LiInI$_{4}$O$_{12}$, substitutional Ti impurity at the I site (site 2 of 2) in a sheet, substituted fraction x = 1/8 | PBEsol+U | total spin moment per cell: 1 μ_B | largest on-site spin moment: 0.772 μ_B
TeSO4 (Cc), F substituting for O (site 2 of 4), 1 in 16 | MS0 | total spin moment per cell: 1 μ_B | largest on-site spin moment: 0.356 μ_B
N2S3Cl2, As on the S site (AsS) (site 3 of 3) in a sheet, 1 in 15 | PBEsol | total spin moment per cell: 1 μ_B | largest on-site spin moment: 0.122 μ_B
RbAuCl4 (C2/c, #15), S on the Cl site (SCl) (4-fold site), 1 in 24 | r2SCAN | total spin moment per cell: 1 μ_B | largest on-site spin moment: 0.606 μ_B
CdRhF6 (R-3, #148), neutral Rh interstitial (Rh(i)), 32-atom cell | r2SCAN+rVV10 | total spin moment per cell: 0.993 μ_B | largest on-site spin moment: 0.580 μ_B
Fr2NiCl6 (Fm-3m, #225), neutral Cu interstitial defect (Cu(i)), 36-atom cell | PBEsol | total spin moment per cell: 0.997 μ_B | largest on-site spin moment: 0.541 μ_B
CaLa2CoO6 (R-3, #148), neutral F interstitial defect (F(i)), 30-atom cell | HISS | total spin moment per cell: 2 μ_B | largest on-site spin moment: 1.060 μ_B
rock salt PbTe (Fm-3m, #225), Re on the Pb site (RePb), 3.7% Re | r2SCAN (remark: doubtful: the moment doesn't fit the electron count, so bands are partly filled on this k-mesh) | total spin moment per cell: 1.43 μ_B | largest on-site spin moment: 1.100 μ_B